polar orthorhombic (Pca21) Hf0.5Zr0.5O2 with La on 3.12% of the cation sites and Ta on 3.12% of the cation sites, stress-free, one quasi-random Hf15Zr15LaTaO64 cell, uniform polarization reversal with oxygen crossing the cation planes, through Pbcm by LDA (remark: not checked against measurements) -> switching barrier 141.9 meV per formula unit, energy of the reversed state relative to the start, with the dopants left in place 0.3 meV per formula unit, spontaneous polarization (half the charge switched along c) 67.0 μC/cm²
S grain-boundary diffusion in the Σ = 11 (113)[1-10] symmetric tilt GB of FCC Cu by r2SCAN (remark: this method missed its lab check) -> activation energy including any defect formation (along [1-10]) 1.27 eV, activation energy including any defect formation (along [33-2]) 1.48 eV, activation energy in the easiest direction minus the bulk's -0.20 eV, activation energy in the easiest direction minus the bulk's, plus the segregation energy -0.57 eV
R3m InGaZnO4 with 25% of the Zn atoms replaced by Nb (3.1×10²¹ cm⁻³), crystal with Ga and Zn in separate layers, periodic array of neutral dopants, at the undoped r2SCAN lattice, no spin-orbit coupling by HSE06 on r2SCAN geometries (remark: not checked against measurements) -> Fermi level above the conduction band edge 2.059 eV
Fe on Mo's site in free-standing monolayer 2H-MoSe2 by HSE06 (remark: such sites, shapes and spins missed their lab check) -> distance from the Fe atom to its nearest neighbour, Se (charge -2) 2.44 Å, Bader charge of the Fe atom (charge -2) 0.98 e